| Crystal | Method | Remark | Result |
|---|---|---|---|
| Pm-3m YAg(110) on Pm-3m FeRh(110) | r2SCAN+rVV10 | - | separation work 3.16 J/m2; minimum atom–atom distance between film and substrate 2.57 angstrom; interfacial contact potential -1.47 eV |
| Fm-3m ZrN(100) on P-4m2 CdZnTe2(001) [zincblende (100)] | r2SCAN+rVV10 | this method failed a lab check: work of separation | separation work 0.99 J/m2 |
| film of cubic V3Sb (100) on hexagonal CdS (11-20) | r2SCAN+rVV10 | this method failed a lab check: work of separation | separation work 2.19 J/m2 |
| film of hexagonal WS2 (0001) on rhombohedral MoS2 (0001) | r2SCAN+rVV10 | - | separation work 0.36 J/m2; minimum atom–atom distance between film and substrate 3.54 angstrom; interfacial dipole energy -0.03 eV |
| film of tetragonal SrO2 (001) on hexagonal CdSe (10-10) | r2SCAN+rVV10 | - | separation work 0.44 J/m2; minimum atom–atom distance between film and substrate 2.36 angstrom; interfacial dipole energy -1.22 eV |
| film of B1 ErAs (100) on rhombohedral RbLaSe2 (10-14) | r2SCAN+rVV10 | this method failed a lab check: work of separation | separation work 0.59 J/m2 |
| Pnma SrZrO3(010) on F-43m CdSe(110) | r2SCAN+rVV10 | - | separation work 0.60 J/m2; minimum atom–atom distance between film and substrate 2.22 angstrom; interfacial dipole energy -1.31 eV |
| film of hexagonal InN (0001)A on trigonal Ge2Sb2Te5 (0001) | r2SCAN+rVV10 | - | separation work 1.04 J/m2; minimum atom–atom distance between film and substrate 2.03 angstrom; interfacial dipole energy -0.08 eV |
| Immm V3B4(001) on P-4m2 AlInAs2(001) [zincblende (100)] | r2SCAN+rVV10 | this method failed a lab check: work of separation | separation work 2.34 J/m2 |
| film of cubic ScAl3 (100) on CsCl-type VTc (110) | r2SCAN+rVV10 | - | separation work 4.14 J/m2; minimum atom–atom distance between film and substrate 2.61 angstrom; interfacial contact potential -0.33 eV |
| B-ended ScB2 (11−21) covered by W (110) | r2SCAN+rVV10 | - | ideal work of separation (W_sep) 5.25 J/m2; min(W_sep, 2γ_metal) 5.25 J/m2; Young contact angle θ_Y 70 °; interface spacing 1.53 angstrom |
| F-43m BN(110) on Pm-3m LaAlO3(110) | r2SCAN+rVV10 | - | separation work 1.90 J/m2; minimum atom–atom distance between film and substrate 1.49 angstrom; interfacial dipole energy 2.39 eV |
| Fm-3m LuS(100) on R-3m GeSb2Te4(0001) | r2SCAN+rVV10 | this method failed a lab check: work of separation | separation work 0.85 J/m2 |
| film of tetragonal TiSb2 (110) on layered hexagonal MgMoN2 (10-14) | r2SCAN+rVV10 | this method failed a lab check: work of separation | separation work 2.95 J/m2 |
| film of hexagonal Nb4AlC3 (0001) on monoclinic NbSb2 (10-1) | r2SCAN+rVV10 | - | separation work 2.53 J/m2; minimum atom–atom distance between film and substrate 2.62 angstrom; interfacial contact potential -0.27 eV |
| film of face-centered cubic Al (100) on cubic ZnGa2O4 (110) | r2SCAN+rVV10 | this method failed a lab check: work of separation | separation work 2.03 J/m2 |